Q: What does ωB97M-V/SMD//B3LYP-D4 give for the third intermediate in breaking the Si-N bond of the silicon nitride model cluster Si(NH₂)₂(OH)-N(SiH₃)₂ with H₂F₃⁻ ions in water (3 further explicit waters, etchant at 1 mol/L, associative path; at this point: adduct)?
A: The WBI(Si–N_leaving) is 0.61, the net atomic charge of the silicon centre from intrinsic atomic orbitals is 1.83 e and the IAO charge on the leaving N is -1.32 e.

Q: What does ωB97M-V/SMD//B3LYP-D4 give for the intermediate in the aqueous cleavage of the Si-N bond of Si(OH)3-NHSiH3 (a cluster model of silicon nitride) by water (6 further explicit waters, in pure water, associative path; at this point: adduct)?
A: The WBI(Si–N_leaving) is 0.41, the net atomic charge of the silicon centre from intrinsic atomic orbitals is 1.82 e and the IAO charge on the leaving N is -0.93 e.

Q: What does ωB97M-V/SMD//B3LYP-D4 give for the third transition state in the aqueous cleavage of the Si-N bond of Si(NH2)3-N(SiH3)2 (a cluster model of silicon nitride) by water (helped by acetic acid) (3 further explicit waters, etchant at 1 mol/L, associative path; at this point: H transfer)?
A: The WBI(Si–N_leaving) is 0.49, the net atomic charge of the silicon centre from intrinsic atomic orbitals is 1.70 e and the IAO charge on the leaving N is -1.22 e.

Task: estimate the ωB97M-V/SMD//B3LYP-D4 result for the first intermediate of Si-N bond cleavage by H₃PO₄ in the silicon nitride cluster model Si(NHSiH₃)₂(NH₂)-NH₂ in water (3 further explicit waters, etchant at 1 mol/L, associative path; at this point: adduct).
Answer: WBI(Si–N_leaving) 0.74, net atomic charge of the silicon centre from intrinsic atomic orbitals 1.71 e, IAO charge on the leaving N -1.00 e and new-bond Si–O Wiberg index 0.46

Task: estimate the ωB97M-V/SMD//B3LYP-D4 result for the first intermediate in the aqueous cleavage of the Si-N bond of Si(NH2)F2-NHSiH3 (a cluster model of silicon nitride) by two HF (3 further explicit waters, etchant at 1 mol/L, its parts already together, associative path; at this point: adduct).
Answer: WBI(Si–N_leaving) 0.77, net atomic charge of the silicon centre from intrinsic atomic orbitals 1.96 e and IAO charge on the leaving N -1.18 e

Q: What does ωB97M-V/SMD//B3LYP-D4 give for the third transition state in the aqueous cleavage of the Si-N bond of Si(NHSiH3)2(NH2)-NH2 (a cluster model of silicon nitride) by HO2⁻ (keeping its O-O bond) (3 further explicit waters, etchant at 1 mol/L, associative path; at this point: Si-N breaks)?
A: The WBI(Si–N_leaving) is 0.19, the net atomic charge of the silicon centre from intrinsic atomic orbitals is 1.74 e and the IAO charge on the leaving N is -0.81 e.

Task: estimate the ωB97M-V/SMD//B3LYP-D4 result for the second transition state in the aqueous cleavage of the Si-N bond of Si(CH3)2(NH2)-NHSiH3 (a cluster model of SiCN) by H2PO4⁻ (3 further explicit waters, etchant at 1 mol/L, associative path; at this point: H transfer).
Answer: WBI(Si–N_leaving) 0.53, net atomic charge of the silicon centre from intrinsic atomic orbitals 1.59 e and IAO charge on the leaving N -1.09 e

Q: What does ωB97M-V/SMD//B3LYP-D4 give for the first intermediate in the aqueous cleavage of the Si-N bond of Si(NH2)(OH)2-N(SiH3)2 (a cluster model of silicon nitride) by HF with HCl (3 further explicit waters, etchant at 1 mol/L, its parts already together, associative path; at this point: adduct)?
A: The WBI(Si–N_leaving) is 0.71, the net atomic charge of the silicon centre from intrinsic atomic orbitals is 1.86 e, the IAO charge on the leaving N is -1.34 e and the new-bond Si–F Wiberg index is 0.49.

Q: What does ωB97M-V/SMD//B3LYP-D4 give for the intermediate in the aqueous cleavage of the Si-N bond of Si(OH)3-NHSiH3 (a cluster model of silicon nitride) by acid hydrolysis with H3O⁺ (1 further explicit water, etchant at 1 mol/L, associative path; at this point: adduct)?
A: The WBI(Si–N_leaving) is 0.46, the net atomic charge of the silicon centre from intrinsic atomic orbitals is 1.88 e and the IAO charge on the leaving N is -0.94 e.

Task: estimate the ωB97M-V/SMD//B3LYP-D4 result for the fourth intermediate in the aqueous cleavage of the Si-N bond of Si(NH2)2F-NHSiH3 (a cluster model of silicon nitride) by HF2⁻ (6 further explicit waters, etchant at 1 mol/L, associative path; at this point: adduct).
Answer: WBI(Si–N_leaving) 0.41, net atomic charge of the silicon centre from intrinsic atomic orbitals 1.83 e, IAO charge on the leaving N -0.94 e and new-bond Si–O Wiberg index 0.58

Task: estimate the ωB97M-V/SMD//B3LYP-D4 result for the second transition state in the aqueous cleavage of the Si-N bond of SiF2-NH in the ring SiF2NH(SiH2NH)3 (a cluster model of silicon nitride) by HF2⁻ (3 further explicit waters, etchant at 1 mol/L, associative path; at this point: 2 H transfers).
Answer: WBI(Si–N_leaving) 0.78, net atomic charge of the silicon centre from intrinsic atomic orbitals 1.92 e and IAO charge on the leaving N -1.19 e

Task: estimate the ωB97M-V/SMD//B3LYP-D4 result for the first saddle point along the Si–N bond-breaking path for Si(CH₃)₂(NH₂)-NHSiH₃ (SiCN cluster model) + H₃PO₄ + H₃O⁺ in water (3 further explicit waters, etchant at 1 mol/L, its parts already together, associative path; at this point: Si-O forms) (remark: the vibrations don't confirm a saddle).
Answer: WBI(Si–N_leaving) 0.81, net atomic charge of the silicon centre from intrinsic atomic orbitals 1.60 e, IAO charge on the leaving N -1.16 e and Wiberg index of the developing Si···O bond 0.05

Q: What does ωB97M-V/SMD//B3LYP-D4 give for the fourth transition state in the aqueous cleavage of the Si-N bond of Si(OH)2-NH in the ring Si(OH)2NH(SiH2NH) (a cluster model of silicon nitride) by water (helped by H3PO4) (3 further explicit waters, etchant at 1 mol/L, associative path; at this point: H transfer)?
A: The WBI(Si–N_leaving) is 0.39, the net atomic charge of the silicon centre from intrinsic atomic orbitals is 1.79 e and the IAO charge on the leaving N is -0.95 e.

Task: estimate the ωB97M-V/SMD//B3LYP-D4 result for the first TS of Si-N bond scission by the HF₂⁻ ion in aqueous solution (Si(OH)₃-NH₂ cluster model of silicon nitride) (6 further explicit waters, etchant at 1 mol/L, associative path; at this point: Si-F forms).
Answer: WBI(Si–N_leaving) 0.51, net atomic charge of the silicon centre from intrinsic atomic orbitals 1.90 e, IAO charge on the leaving N -0.79 e and Wiberg index of the developing Si···F bond 0.15

Task: estimate the ωB97M-V/SMD//B3LYP-D4 result for the Si(CH₃)₂(NH₂)-NHSiH₃ cluster model of SiCN at the second transition state of NH₃-mediated Si–N bond hydrolysis in water (3 further explicit waters, etchant at 1 mol/L, associative path; at this point: Si-N breaks and 2 H transfers).
Answer: WBI(Si–N_leaving) 0.48, net atomic charge of the silicon centre from intrinsic atomic orbitals 1.59 e and IAO charge on the leaving N -1.04 e

Task: estimate the ωB97M-V/SMD//B3LYP-D4 result for the first TS of Si-N bond scission by the OH⁻ ion in aqueous solution (SiF₃-NHSi(NH₂)₃ cluster model of silicon nitride) (3 further explicit waters, etchant at 1 mol/L, associative path; at this point: Si-O forms and H transfer).
Answer: WBI(Si–N_leaving) 0.87, net atomic charge of the silicon centre from intrinsic atomic orbitals 2.04 e, IAO charge on the leaving N -1.21 e and Wiberg index of the developing Si···O bond 0.10

Task: estimate the ωB97M-V/SMD//B3LYP-D4 result for TS3 for Si–N bond cleavage in Si(OH)₃-N(CH₃)SiH₃ (SiCN cluster model) by aqueous OH⁻ (3 further explicit waters, etchant at 1 mol/L, associative path; at this point: Si-N breaks).
Answer: WBI(Si–N_leaving) 0.21, net atomic charge of the silicon centre from intrinsic atomic orbitals 1.86 e and IAO charge on the leaving N -0.81 e

Task: estimate the ωB97M-V/SMD//B3LYP-D4 result for the second intermediate in the aqueous cleavage of the Si-N bond of Si(NHSiH3)(OH)2-NHSiH3 (a cluster model of silicon nitride) by H3PO4 with H3O⁺ (3 further explicit waters, etchant at 1 mol/L, its parts already together, associative path; at this point: adduct).
Answer: WBI(Si–N_leaving) 0.42, net atomic charge of the silicon centre from intrinsic atomic orbitals 1.80 e and IAO charge on the leaving N -0.93 e

Q: What does ωB97M-V/SMD//B3LYP-D4 give for the TS2 structure for aqueous-phase Si–N scission of Si(CH₃)₂(NH₂)-NHSiH₃ (a molecular model of SiCN) by the H₂F₃⁻ anion (3 further explicit waters, etchant at 1 mol/L, associative path; at this point: H transfer)?
A: The WBI(Si–N_leaving) is 0.64, the net atomic charge of the silicon centre from intrinsic atomic orbitals is 1.62 e and the IAO charge on the leaving N is -1.03 e.

Task: estimate the ωB97M-V/SMD//B3LYP-D4 result for the first intermediate in the aqueous cleavage of the Si-N bond of Si(OH)F2-NHSiH3 (a cluster model of silicon nitride) by two HF (3 further explicit waters, etchant at 1 mol/L, its parts already together, associative path; at this point: adduct).
Answer: WBI(Si–N_leaving) 0.67, net atomic charge of the silicon centre from intrinsic atomic orbitals 1.98 e and IAO charge on the leaving N -1.14 e

Task: estimate the ωB97M-V/SMD//B3LYP-D4 result for the third transition state in the aqueous cleavage of the Si-N bond of Si(NH2)F2-NHSiH3 (a cluster model of silicon nitride) by HF2⁻ with NH4⁺ (3 further explicit waters, etchant at 1 mol/L, its parts already together, associative path; at this point: Si-O forms).
Answer: WBI(Si–N_leaving) 0.75, net atomic charge of the silicon centre from intrinsic atomic orbitals 1.95 e, IAO charge on the leaving N -1.21 e and Wiberg index of the developing Si···O bond 0.09

Task: estimate the ωB97M-V/SMD//B3LYP-D4 result for the fourth transition state in the aqueous cleavage of the Si-N bond of Si(OH)2F-NHSiH3 (a cluster model of silicon nitride) by OH⁻ with N(CH3)4⁺ (3 further explicit waters, etchant at 1 mol/L, its parts already together, associative path; at this point: Si-N breaks).
Answer: WBI(Si–N_leaving) 0.22, net atomic charge of the silicon centre from intrinsic atomic orbitals 1.87 e and IAO charge on the leaving N -0.96 e

Task: estimate the ωB97M-V/SMD//B3LYP-D4 result for the fourth intermediate in the aqueous cleavage of the Si-N bond of SiF3-NHSiH3 (a cluster model of silicon nitride) by HF2⁻ (6 further explicit waters, etchant at 1 mol/L, associative path; at this point: adduct).
Answer: WBI(Si–N_leaving) 0.43, net atomic charge of the silicon centre from intrinsic atomic orbitals 1.96 e, IAO charge on the leaving N -0.93 e and new-bond Si–O Wiberg index 0.52

Q: What does ωB97M-V/SMD//B3LYP-D4 give for the second transition state of the Si-N bond-breaking wet-etch reaction between aqueous H₃PO₄ and Si(NH₂)₂(OH)-NHSiH₃ (SiN_x cluster model) (3 further explicit waters, etchant at 1 mol/L, associative path; at this point: 2 H transfers)?
A: The WBI(Si–N_leaving) is 0.78, the net atomic charge of the silicon centre from intrinsic atomic orbitals is 1.77 e and the IAO charge on the leaving N is -1.18 e.

Q: What does ωB97M-V/SMD//B3LYP-D4 give for the intermediate in the aqueous cleavage of the Si-N bond of Si(SiH3)3-NHSiH3 (a cluster model of silicon-rich nitride) by OH⁻ (3 further explicit waters, etchant at 1 mol/L, associative path; at this point: adduct)?
A: The WBI(Si–N_leaving) is 0.73, the net atomic charge of the silicon centre from intrinsic atomic orbitals is 0.73 e, the IAO charge on the leaving N is -1.13 e and the new-bond Si–O Wiberg index is 0.43.

Task: estimate the ωB97M-V/SMD//B3LYP-D4 result for the second transition state of the Si-N bond-breaking wet-etch reaction between aqueous H₃PO₄ and SiF₃-N(SiH₃)₂ (SiN_x cluster model) (6 further explicit waters, etchant at 1 mol/L, associative path; at this point: H transfer).
Answer: WBI(Si–N_leaving) 0.61, net atomic charge of the silicon centre from intrinsic atomic orbitals 1.98 e and IAO charge on the leaving N -1.21 e